Computed values

AsCaPd (I41md) was studied in DFT (r2SCAN), where its reflectance (λ = 450 nm) equals 40 %, its reflectance (λ = 550 nm) equals 45 %, its reflectance (λ = 633 nm) equals 43 % and its reflectance (λ = 650 nm) equals 44 %. Cd4Pt2Sr (P42/mnm) was studied in DFT (r2SCAN), where its reflectance (λ = 450 nm) equals 53 %, its reflectance (λ = 550 nm) equals 57 %, its reflectance (λ = 633 nm) equals 64 % and its reflectance (λ = 650 nm) equals 64 %. Within DFT (r2SCAN), LaRu2YZn (Imm2) is found to have a reflectance (λ = 450 nm) of 54 %, a reflectance (λ = 550 nm) of 51 %, a reflectance (λ = 633 nm) of 53 % and a reflectance (λ = 650 nm) of 54 %. Within DFT (r2SCAN), Eu2P3Zn2 (C2/m) is found to have a reflectance (λ = 450 nm) of 38 %, a reflectance (λ = 550 nm) of 35 %, a reflectance (λ = 633 nm) of 33 % and a reflectance (λ = 650 nm) of 32 %. AlCu2GaLa (I-4m2) was studied in DFT (r2SCAN), where its reflectance (λ = 450 nm) equals 52 %, its reflectance (λ = 550 nm) equals 55 %, its reflectance (λ = 633 nm) equals 54 % and its reflectance (λ = 650 nm) equals 54 %. MgRhGa (P-6m2) was studied in DFT (r2SCAN), where its reflectance (λ = 450 nm) equals 56 %, its reflectance (λ = 550 nm) equals 57 %, its reflectance (λ = 633 nm) equals 57 % and its reflectance (λ = 650 nm) equals 57 %. Within DFT (r2SCAN), AgPd2Y2 (P4/mbm) is found to have a reflectance (λ = 450 nm) of 44 %, a reflectance (λ = 550 nm) of 47 %, a reflectance (λ = 633 nm) of 50 % and a reflectance (λ = 650 nm) of 52 %. Within DFT (r2SCAN), Al5TaTi4 (P4/mmm) is found to have a reflectance (λ = 450 nm) of 49 %, a reflectance (λ = 550 nm) of 50 %, a reflectance (λ = 633 nm) of 51 % and a reflectance (λ = 650 nm) of 52 %. Within DFT (r2SCAN), CoFeMnV (F-43m) is found to have a reflectance (λ = 450 nm) of 56 %, a reflectance (λ = 550 nm) of 57 %, a reflectance (λ = 633 nm) of 56 % and a reflectance (λ = 650 nm) of 55 %. Within DFT (r2SCAN), GaPt4TiZn2 (P4/mmm) is found to have a reflectance (λ = 450 nm) of 54 %, a reflectance (λ = 550 nm) of 50 %, a reflectance (λ = 633 nm) of 50 % and a reflectance (λ = 650 nm) of 50 %. Within DFT (r2SCAN), Ti4GaC2Se (P-6m2) is found to have a reflectance (λ = 450 nm) of 42 %, a reflectance (λ = 550 nm) of 48 %, a reflectance (λ = 633 nm) of 49 % and a reflectance (λ = 650 nm) of 49 %. Ba3O6Ti2 (I4/mmm) was studied in r2SCAN+U, where its reflectance (λ = 450 nm) equals 14 %, its reflectance (λ = 550 nm) equals 15 %, its reflectance (λ = 633 nm) equals 14 % and its reflectance (λ = 650 nm) equals 13 %. Within DFT (r2SCAN), Ba2Ga4InPd3 (P-4m2) is found to have a reflectance (λ = 450 nm) of 52 %, a reflectance (λ = 550 nm) of 63 %, a reflectance (λ = 633 nm) of 63 % and a reflectance (λ = 650 nm) of 63 %. AuMg11Sr (C2/m) was studied in DFT (r2SCAN), where its reflectance (λ = 450 nm) equals 80 %, its reflectance (λ = 550 nm) equals 80 %, its reflectance (λ = 633 nm) equals 79 % and its reflectance (λ = 650 nm) equals 79 %. Within DFT (r2SCAN), CuS2Ta (P63mc) is found to have a reflectance (λ = 450 nm) of 37 %, a reflectance (λ = 550 nm) of 43 %, a reflectance (λ = 633 nm) of 44 % and a reflectance (λ = 650 nm) of 45 %. BiCa3Pd8 (R3m) was studied in DFT (r2SCAN), where its reflectance (λ = 450 nm) equals 50 %, its reflectance (λ = 550 nm) equals 55 %, its reflectance (λ = 633 nm) equals 58 % and its reflectance (λ = 650 nm) equals 59 %. AgIn3La (C2/m) was studied in DFT (r2SCAN), where its reflectance (λ = 450 nm) equals 65 %, its reflectance (λ = 550 nm) equals 66 %, its reflectance (λ = 633 nm) equals 66 % and its reflectance (λ = 650 nm) equals 66 %. CoBiAs (P21/c) was studied in DFT (r2SCAN), where its reflectance (λ = 450 nm) equals 60 %, its reflectance (λ = 550 nm) equals 58 %, its reflectance (λ = 633 nm) equals 57 % and its reflectance (λ = 650 nm) equals 57 %. Within DFT (r2SCAN), Ag3Pd4Pt (C2/m) is found to have a reflectance (λ = 450 nm) of 57 %, a reflectance (λ = 550 nm) of 62 %, a reflectance (λ = 633 nm) of 66 % and a reflectance (λ = 650 nm) of 66 %. La2YHfN4 (P2/m) was studied in DFT (r2SCAN), where its reflectance (λ = 450 nm) equals 24 %, its reflectance (λ = 550 nm) equals 22 %, its reflectance (λ = 633 nm) equals 17 % and its reflectance (λ = 650 nm) equals 15 %. Within DFT (r2SCAN), Au8Pd2Sn (C2/m) is found to have a reflectance (λ = 450 nm) of 53 %, a reflectance (λ = 550 nm) of 61 %, a reflectance (λ = 633 nm) of 66 % and a reflectance (λ = 650 nm) of 67 %. Within DFT (r2SCAN), V2WCr3 (Cmmm) is found to have a reflectance (λ = 450 nm) of 58 %, a reflectance (λ = 550 nm) of 59 %, a reflectance (λ = 633 nm) of 56 % and a reflectance (λ = 650 nm) of 55 %. Within DFT (r2SCAN), AgAs3Pt4Sr2 (P-4m2) is found to have a reflectance (λ = 450 nm) of 40 %, a reflectance (λ = 550 nm) of 49 %, a reflectance (λ = 633 nm) of 47 % and a reflectance (λ = 650 nm) of 46 %. Ru2Si2Yb (I4/mmm) was studied in DFT (r2SCAN), where its reflectance (λ = 450 nm) equals 41 %, its reflectance (λ = 550 nm) equals 48 %, its reflectance (λ = 633 nm) equals 47 % and its reflectance (λ = 650 nm) equals 48 %.